DFT results

optB88-vdW on rev-vdW-DF2 geometries gives an ordered monolayer of the thiol C18H38S (R-SH → RS* + H*, R = octadecyl, H* on a surface anion) on bare rutile TiO2(110) (5.23 molecules per square nanometre, with 2 in the computational cell) (remark: not checked against measurements; sensitive to the slab's thickness; not every molecule is bonded to the surface; protons moved, so the layer isn't quite the equation's product) an average reaction energy per adsorbate (uncoated surface and gas as reference, negative = favourable) of -2.78 eV.

RPBE at r²SCAN's lattice predicts that interstitial Si in beta-Si3N4 [P63/m] (charge -2, Cs symmetry) has a length of the shortest Si–N bond at the defect center of 2.279 angstrom.

RPBE//rev-vdW-DF2 predicts that the reaction Rh(CH3NC(CH2)NCH3)* → Rh* + CH3NC(CH2)NCH3* on Si-terminated MnP-type RhSi(011) (axes b < a < c) (remark: this method puts whole depositions too far uphill) has a surface reaction energy ΔE, each adsorbate in its own cell of 0.72 eV.

HSE06 on r²SCAN geometries predicts that a Ga atom (neighbours O at 1.84, 1.92, 1.96 and 1.99 Å; H at 1.80 Å; nearest metal Zn at 2.87 Å; 1.8 Å from the defect) at an O vacancy holding one H (charge +1; as H on metal; the missing O was bonded to 2 In and 1 Ga; nearest metals Ga at 1.8 Å, In at 2.1 Å, In at 2.2 Å, Ga at 3.1 Å and Ga at 3.2 Å) in amorphous 1:3:2 indium-gallium-zinc oxide (remark: such values missed their lab check; a learned potential made the glass) has a ⁷¹Ga NMR quadrupolar coupling parameter C_Q of 8.6 MHz and a ηQ of 0.67.